DFT results

We ran r²SCAN+rVV10 on Eu2CdBi2 (Cmc2_1) (remark: the magnetic order is undecided) and found that its total magnetic moment per atom is 2.80 μB per atom.